According to r²SCAN+rVV10, Ga_Mg + V_Mg co-doped rocksalt MgO (4 and 2 per 16 f.u.) (most stable ordering identified (C2/m), optimized at zero stress) (remark: not checked against measurements) has an effective number of neighbours coordinating gallium of 5.6, a Δr_max(Ga) from the ideal site of 0.07 angstrom and a Δr_max(O) from the ideal site of 0.22 angstrom.
According to r²SCAN+rVV10, layered hexagonal (held flat) GaN with Mg on 8.33% of the cation sites and Ge on 8.33% of the cation sites (stress-free, one quasi-random Ga40Mg4Ge4N48 cell) has an effective number of nearest neighbors of Ga of 3.7, a mean bond length of gallium atoms of 1.950 angstrom, an effective number of nearest neighbors of Mg of 4.1, a mean bond length of magnesium atoms of 2.062 angstrom, an effective number of nearest neighbors of Ge of 4.1 and a mean bond length of germanium atoms of 1.914 angstrom.